First-principles data

Q: What does r2SCAN meta-GGA give for diffusion of the pair of substitutional P and a vacancy on Si sites along the Σ5 (310)[001] symmetric tilt grain boundary in fluorite CoSi2 (remark: not checked against measurements; a path might leave an antisite behind; a lower path may exist)?
A: The Em along [001] is 2.39 eV, the lowest-direction migration energy relative to bulk is 0.39 eV and the migration barrier in the easiest direction minus the bulk's, plus the segregation energy is -1.51 eV.